First-principles data

- InGaZnO4 (amorphous, low density, 4.75 g/cm³), O atom (bonded to 1 Ga and 2 Zn at 1.83 to 1.93 Å), defect-free, quenched sample 5: DFT-r2SCAN (remark: such values missed their lab check; a learned potential made the glass) quadrupole coupling C_Q of ¹⁷O 4.63 MHz, field-gradient asymmetry η 0.61
- gaseous GaMe(O2CH)⁺, singlet, cation of: (formato)(methyl)gallium: ωB97X-D3(BJ) zero-point energy 1.658 eV
- B4 zinc monoxide, Co_Zn: DFT-HSE06 (remark: this method missed its lab check) highest stable charge 1 e, lowest stable charge 0.00 e
- wz-AlN:Mg,W with 25% Mg and 8.33% W as percentages of all cation sites, stress-free, one quasi-random Al32Mg12W4N48 cell: r2SCAN+rVV10 (remark: this method missed its lab check) electromechanical coupling kt² 11.9 %
- step in which adsorbed CH3C(O)CHCHCHC and adsorbed O react to give adsorbed CH3C(O)CHCCHC and adsorbed OH on Ru(0001): optB88-vdW//rev-vdW-DF2 (remark: not checked against measurements) reaction energy (each species adsorbed separately) 0.51 eV
- corundum (aluminum(III) oxide), Mo_Al, charge +3, no free-carrier scattering, 1e20 defects/cm³, 300 K, relaxation-time approximation: PBEsol (partly with r2SCAN force constants) + T-matrix and Boltzmann transport (remark: the same calculation in r2SCAN missed its lab check on dopants that give free carriers; the defect's scattering is probably a little low; may not be converged in the phonon mesh) phonon frequency (below which 50% of the heat is carried) 3.8 THz, phonon mean free path (below which 50% of the heat is carried) 44 nm
- single Fe atom on freestanding 1T-TiS2 monolayer with two S vacancies at nearest sites on opposite faces, at the transition state for passing through: r2SCAN+rVV10 distance from the sheet's mid-plane 2.14 Å, Bader charge of Fe 0.57 e, Hirshfeld moment of Fe 3.15 μB, net spin moment 6 μB, shortest Fe-S distance 2.24 Å, shortest Fe-Ti distance 2.47 Å
- SiO2(101) (α-cristobalite, 4.9 single silanols/nm²), band of the rock of CH3 bonded to N (mixed with the bend of CH bonded to two C and Hf; the 3rd highest in wavenumber of 3 such; 4 modes per cell) at the reacting site after the step O-H* + HfCp(NMe2)3 → O-Hf(C5H5)(NMe2)2* + HNMe2, 1.6 nm² cell: r2SCAN+rVV10 (remark: not checked against measurements; the product may have lower forms) infrared intensity (per cell, field normal to the surface) 22 km/mol
- SiO2 layer on Si(001) (model no. 4), Si dangling bond (backed by three Si, a model of the Pb1 centre) near the interface, 0.8 Å into the Si from interface 2: TASK (remark: one site in one model; the same calculation in HSE06 failed its lab check) transition level above valence band of Si (0/-1) 0.83 eV
- reaction TaCl2(OH)(g) + e⁻ → TaCl(OH)⁺(g) + Cl(g) + 2e⁻: B2GP-PLYP-D3(BJ)//ωB97X-D3(BJ) (remark: not checked against measurements; a ground state's spin is unsure) thermochemical threshold energy at 0 K 12.16 eV
- gaseous WF3Cl2, name: dichlorotrifluorotungsten: ωB97X-D3(BJ) Hirshfeld charge on the W atom 0.77 e, least positive Hirshfeld charge on one F atom -0.23 e, most positive Hirshfeld charge on one F atom -0.15 e, least positive Hirshfeld charge on one Cl atom -0.18 e, most positive Hirshfeld charge on one Cl atom -0.06 e, Hirshfeld spin population on the W atom 0.74
- [Co(C2H7NO)(H2O)4]³⁺ complex in water, octahedral, singlet, ligand bound by 1 alcohol OH and 1 amine N, protonated at coordinated alcohol O; ligand, in any protonation state: ethanolamine: B3LYP-D4/C-PCM with no outer waters bond length from Co to the ligand's alcohol OH 1.912 Å, bond length from Co to the ligand's amine N 1.923 Å, shortest bond length from Co to water 1.920 Å, longest bond length from Co to water 1.959 Å
- a-InGaZnO (In:Ga:Zn = 1:2:1), O atom (bonded to 3 Ga; 1.87 Å from the defect) at interstitial H (charge +1; as a hydroxyl; nearest metals Ga at 2.4 Å, Ga at 2.4 Å, Ga at 2.7 Å, Ga at 2.8 Å and Ga at 3.2 Å): DFT-r2SCAN (remark: not checked against measurements; a learned potential made the glass; includes a lasting rearrangement of the glass; without the cell's charged background, about 0.2 eV higher per unit of positive charge; with the core hole its sign may differ) initial-state O 1s binding-energy shift (relative to its element's mean in the defect-free film) 0.42 eV, initial-state O 1s binding-energy shift (relative to the same atom without the defect) 0.71 eV
- initially bare Mo(110), after adsorbing 10.7 F per nm², 0.84 nm² cell: r2SCAN+rVV10 mean Bader charge before the modification (surface Mo bonded to 1 F of the added atoms) -0.07 e, mean Bader charge after the modification (surface Mo bonded to 1 F of the added atoms) 0.31 e, mean length of the intact back bonds to Mo before the modification (surface Mo bonded to 1 F of the added atoms) 2.695 Å, mean length of the intact back bonds to Mo after the modification (surface Mo bonded to 1 F of the added atoms) 2.690 Å
- a bilayer of WSSe (Se-W-S from the bottom) on MoSSe (Se-Mo-S from the bottom) in AbA CaC stacking, sites lettered from the bottom, anions in capitals, strained to a common lattice: HSE06 on r2SCAN+rVV10 geometries (remark: not checked against measurements) calculated band gap 1.1 eV
- wurtzite AlN (space group P63mc), Li on Al's site, in its lowest form at each charge: DFT-HSE06 (remark: not checked against measurements) transition level above the valence band top at a hydrostatic volume change of -1.5% (0/-1) 1.065 eV, transition level above the valence band top at a hydrostatic volume change of +1.5% (0/-1) 1.098 eV, transition level above the valence band top at -2% biaxial strain in the (001) plane (0/-1) 1.303 eV, transition level above the valence band top at +2% biaxial strain in the (001) plane (0/-1) 0.879 eV, transition level above the valence band top at -1% strain under uniaxial stress along [100] in the most favourable orientation (0/-1) 1.139 eV, transition level above the valence band top at +1% strain under uniaxial stress along [100] in the most favourable orientation (0/-1) 1.064 eV